DFT results

monoclinic SrHOBr (C2/m), N on the O site (NO), substituted fraction x = 1/8 by DFT (PBEsol) → ΔE_sub 5.33 eV
cubic intermetallic Ca₃Cu₄Ga₄ (I4̄3m), Pt on the Cu site (PtCu), substituted fraction x = 1/16 by DFT (PBEsol) → ΔE_sub -1.36 eV
cubic RhF₃ (rhodium trifluoride) (Fd3̄m), O on the F site (OF), substituted fraction x = 1/24 by r2SCAN meta-GGA → ΔE_sub 1.47 eV
monoclinic Ga₂AlB₂P₅ (Cm), Ge on the Ga site (GeGa) (site 2 of 2), substituted fraction x = 1/10 by r2SCAN meta-GGA → ΔE_sub 1.79 eV